{"compound": "amorphous Si3N4 with 4.3 NH2 and 4.3 NH per nm²", "system": "HfI4 adsorbed on a full inhibitor layer of butanal (bound by butanal → C4H8O*; 0.9 per nm²), 1.16 nm² cell", "method": "transition-state theory on optB88-vdW//r2SCAN+rVV10", "remark": "not checked against measurements; one patch of a glass that a learned potential made; the slab has a lower form; with estimated vibrations", "Arrhenius activation energy of molecular desorption at 250 °C [eV]": 1.74, "decadic logarithm of the molecular desorption rate constant in s⁻¹ at 150 °C": -1.4, "decadic logarithm of the molecular desorption rate constant in s⁻¹ at 250 °C": 2.6, "decadic logarithm of the molecular desorption rate constant in s⁻¹ at 350 °C": 5.3}
{"compound": "perovskite SrTiO₃ with 1 Ti replaced by Mg and 2 Sr by La in a supercell of 4 formula units", "system": "stress-free P1 cell, most stable ordering found, pseudocubic frame with a ≤ b ≤ c, single-domain state at 0 K, strain held fixed", "method": "GGA-PBEsol", "remark": "the same calculation in r2SCAN+rVV10 missed its lab check; the cell is polar, so this may be a frozen ferroelectric's response; omits the quantum motion that keeps real SrTiO3 non-polar", "average static dielectric constant": 90.1, "static relative permittivity along the a axis": 151, "static permittivity ε_b": 59.5, "static permittivity parallel to the c axis": 60.3}
{"compound": "a 5-atom Al cluster on bare tetragonal W2N(001), of the β-Mo2N type", "system": "unreacted with the surface", "method": "GGA-PBEsol", "remark": "the same calculation in r2SCAN+rVV10 missed its lab check; the surface is metastable, as it has a lower form", "energy of the heaped or upright form less the flat-lying form [eV]": 1.34}
{"compound": "the reaction MoO(NH2)Cl2* → MoO(NH2)Cl* + Cl* on Mo/N-terminated β-Mo2N(001)", "method": "harmonic transition-state theory on RPBE//rev-vdW-DF2", "remark": "the program warned about an electronic state", "log10 of the forward rate constant in s⁻¹ at 200 °C": 7.4, "log10 of the forward rate constant in s⁻¹ at 300 °C": 8.4, "log10 of the forward rate constant in s⁻¹ at 400 °C": 9.1, "log10 of the backward rate constant in site⁻¹ s⁻¹ at 300 °C and unit coverages": 10.2}